Calculated properties

* O/Ru(1 ML)/Pt(111) (30 L O2 dosed at 400 K): kinetic Monte Carlo on the mean of r2SCAN and BEEF-vdW surface coverage of O atoms 0.71 ML
* O/Rh(1 ML)/Pt(111) (7 L O2 dosed at 600 K): kinetic Monte Carlo on r2SCAN (VASP) surface coverage of O atoms 0.20 ML
* O/Mo(1 ML)/W(110) (1000 L O2 dosed at 250 K): kinetic Monte Carlo on r2SCAN (VASP) surface coverage of O atoms 1 ML
* O/Ru(0001) (ε = +2%, 3 L O2 dosed at 400 K): kinetic Monte Carlo on the mean of r2SCAN and BEEF-vdW surface coverage of O atoms 0.26 ML
* oxygen on Nb(110), after 300 L of O2 at 600 K: kinetic Monte Carlo on BEEF-vdW (VASP) surface coverage of O atoms 1 ML
* O/Co(0001) system after a total O2 exposure of 100 L at T = 250 K: kinetic Monte Carlo on the mean of r2SCAN and BEEF-vdW (remark: a bulk oxide is more stable) surface coverage of O atoms 0.34 ML
* O/Ru(1 ML)/Re(0001) (30 L O2 dosed at 400 K): kinetic Monte Carlo on the mean of r2SCAN and BEEF-vdW (remark: a saddle wasn't confirmed) surface coverage of O atoms 0.59 ML
* O/Pd(1 ML)/Au(111) (3 L O2 dosed at 350 K): kinetic Monte Carlo on the mean of r2SCAN and BEEF-vdW surface coverage of O atoms 0.12 ML
* O/Ti(0001) system after a total O2 exposure of 100 L at T = 250 K: kinetic Monte Carlo on r2SCAN (VASP) surface coverage of O atoms 0.78 ML